Y7Pt2Se2 (space group Imm2), neutral Pt vacancy, 33-atom cell, from the pure elements by OFR2 (remark: doubtful: it includes the strain energy of another functional's geometry) -> defect formation enthalpy ΔH_f 3.7 eV